When CdI2-type SiS2 (P-3m1) is calculated with optB88-vdW, the ΔE relative to Ibam is 99.92 meV atom⁻¹.